First-principles data

- low-density amorphous InGaZnO4 (5.53 g/cm³), O atom (neighbours Ga at 1.85 Å (which has 4 O), In at 2.07 Å (4 O), In at 2.16 Å (5 O); 2.84 Å from the defect) at an O vacancy (charge +2; the missing O was bonded to 1 In, 1 Ga and 1 Zn; nearest metals Ga at 1.8 Å, Zn at 1.8 Å, In at 2.2 Å, Zn at 2.8 Å and Zn at 3.3 Å): DFT-r2SCAN (remark: such values missed their lab check; a learned potential made the glass; the sign means little, as η is near 1) ¹⁷O quadrupolar coupling constant C_Q -6.04 MHz, asymmetry parameter η of the electric field gradient tensor 0.98
- a Si dangling bond (backed by two Si and one O) with P in place of the Si near the interface of HfO2/SiO2 on Si(001), 0.5 Å into the Si from interface 4, the lower (001) face of Si against SiO2: HISS (remark: one site in one model; not checked against measurements) passivation reaction energy (negative if exothermic) exchanging atoms with black P and Si (Fermi level at mid-gap of Si) -0.40 eV
- H-covered Si(001)-2×1, neutral P atom on Si's site, 2.36 nm² cell: rev-vdW-DF2//r2SCAN+rVV10 (remark: r2SCAN+rVV10 missed its lab check) surface-layer segregation energy, referenced to the ninth layer, negative if favourable 0.22 eV, E(layer 2) − E(layer 9) 0.00 eV, third-layer segregation energy between the dimer rows, referenced to the ninth layer, negative if favourable 0.24 eV, E_seg, 9th → 3rd layer, under a dimer row (negative if favorable) -0.11 eV, E_seg, 9th → 4th layer, between dimer rows (negative if favorable) 0.15 eV, segregation energy from the ninth to the fourth atomic layer (under a dimer row), negative if favourable -0.08 eV
- onefold-coordinated O atom bonded to a single Hf near the interface of amorphous HfO2 on monolayer WSe2, in the amorphous HfO2, 1.3 Å away from interface 1: HSE06+D3(BJ) (remark: one site in one model; one charge is only metastable; this method missed its lab check; includes rebonding) vertical level above valence band of monolayer WSe2 (charge 0 to -1) 1.46 eV, Franck-Condon shift in the final state of the 0 → -1 charge transition 1.50 eV, ΔQ between the relaxed geometries of charge states 0 and -1 14.2 amu^½ Å